Calculated properties

Q: What does r2SCAN give for C substituting for P (next to 4 Nb, 4 P and 1 Ta) in TaNbSi2P2 in P4mm (1 in 16)?
A: The a is 3.410 Å, the c-axis lattice parameter is 7.752 Å and the relative change in volume per atom is -0.689 %.

Q: What does r2SCAN give for CsYCdBr6 (cesium yttrium cadmium bromide) in P312?
A: The a is 7.225 Å and the c-axis lattice parameter is 8.183 Å.

Task: estimate the PBEsol result for CrTi2ZrN4 in R3m.
Answer: a 3.044 Å and c-axis lattice parameter 28.94 Å

Q: What does r2SCAN+rVV10 give for LiSnBr3 (lithium tin bromide) in Cmc2_1?
A: The a is 4.315 Å, the b is 21.89 Å, the c-axis lattice parameter is 6.598 Å, the calculated density is 3.893 g/cm³, the average nearest-neighbor distance ⟨dNN⟩ is 2.555 Å and the avg. interlayer spacing is 10.95 Å.

Task: estimate the r2SCAN result for Co substituting for Fe in FeSbSe in P21/c (1 in 12) (remark: doubtful).
Answer: a 6.245 Å, b 6.122 Å, c-axis lattice parameter 6.240 Å and relative change in volume per atom 2.919 %

Task: estimate the PBEsol result for the Mn-Pd-Ni compound MnPd5Ni6 in Pmm2.
Answer: a 2.650 Å, b 4.218 Å, c-axis lattice parameter 13.41 Å, calculated density 10.40 g/cm³, average nearest-neighbor distance ⟨dNN⟩ 2.523 Å and average distance between Pd and its 12 nearest neighbours 2.637 Å

Task: estimate the r2SCAN result for a carbon dopant on an oxygen site (C_O) (1-fold site) in macedonite (O3PbTi) (site fraction 1/18).
Answer: a 3.838 Å, c-axis lattice parameter 4.535 Å, average distance from the dopant atom to the nearest neighboring atom 2.024 Å and relative change in volume per atom 0.851 %

Q: What does r2SCAN give for a tin dopant on a silicon site (Sn_Si) in Ag2S3Si in Cmc2_1 (site fraction 1/6)?
A: The a is 11.68 Å, the b is 7.050 Å, the c-axis lattice parameter is 6.359 Å, the average distance from the dopant site to its 4 nearest neighbors is 2.420 Å and the relative change in volume per atom is 2.319 %.

Task: estimate the HSE06 result for Lu2ScAlO6 (lutetium scandium aluminum oxide) in R3.
Answer: a 5.320 Å and c-axis lattice parameter 15.58 Å

Task: estimate the r2SCAN result for Sn substituting for Mg in MgZn3Ga2 in Immm (1 in 6).
Answer: a 4.095 Å, b 7.977 Å, c-axis lattice parameter 12.60 Å, average distance from the dopant site to its 15 nearest neighbors 3.109 Å and relative change in volume per atom 1.888 %

Task: estimate the r2SCAN result for a tin dopant on an iridium site (Sn_Ir) (12-fold site) in Ir3Si (iridium silicide) in I4/mcm (site fraction 1/24).
Answer: a 5.301 Å, c-axis lattice parameter 7.926 Å, average distance from the dopant site to its 12 nearest neighbors 2.790 Å and relative change in volume per atom 1.527 %

Q: What does r2SCAN give for AuCu2Mg in F222?
A: The a is 5.455 Å, the b is 5.462 Å, the c-axis lattice parameter is 7.724 Å, the calculated density is 10.05 g/cm³, the average nearest-neighbor distance ⟨dNN⟩ is 2.727 Å and the average distance between Mg and its 12 nearest neighbours is 2.730 Å.

Task: estimate the r2SCAN+D3(BJ) result for Pb substituting for Sb in SbAsS3 in Pnma (1 in 8) (remark: doubtful: the cells may differ in a second way, such as a distortion that only some of them made, so their differences needn't come from the stated change).
Answer: a 11.48 Å, b 3.708 Å, c-axis lattice parameter 11.04 Å and relative change in volume per atom -0.308 %

Q: What does r2SCAN+rVV10 give for Hf14ReTe10 (hafnium rhenium telluride) in I4/m?
A: The a is 8.195 Å and the c-axis lattice parameter is 18.15 Å.

Task: estimate the r2SCAN result for Ga6P5As in P31m.
Answer: a 6.699 Å and c-axis lattice parameter 6.373 Å

Task: estimate the r2SCAN result for Ca3IrIn3Ge2 (calcium iridium indium germanide) in P31m.
Answer: a 7.334 Å and c-axis lattice parameter 4.398 Å